When Ni2Zn3Ge (nickel zinc germanide) [Fd-3m, No. 227] (r2SCAN structure) is calculated with LAK + Boltzmann transport with a constant mean free path (remark: not checked against measurements), the transverse orbital magnetoresistance Δρ/ρ (averaged over three axes, with field times mean free path at 100 T nm) is 3.6 %, the transverse orbital magnetoresistance Δρ/ρ (averaged over three axes, with field times mean free path at 1000 T nm) is 55 %, the longitudinal orbital magnetoresistance Δρ/ρ (averaged over three axes, with field times mean free path at 100 T nm) is 2.2 % and the longitudinal orbital magnetoresistance Δρ/ρ (averaged over three axes, with field times mean free path at 1000 T nm) is 36 %.

When Nb3Ga2 [P4/mbm] (r2SCAN structure) is calculated with PBEsol + Boltzmann transport with a constant mean free path (remark: not checked against measurements), the transverse orbital magnetoresistance Δρ/ρ (averaged over three axes, with field times mean free path at 100 T nm) is 1.6 %, the transverse orbital magnetoresistance Δρ/ρ (averaged over three axes, with field times mean free path at 1000 T nm) is 37 %, the longitudinal orbital magnetoresistance Δρ/ρ (averaged over three axes, with field times mean free path at 100 T nm) is 0.53 % and the longitudinal orbital magnetoresistance Δρ/ρ (averaged over three axes, with field times mean free path at 1000 T nm) is 7.6 %.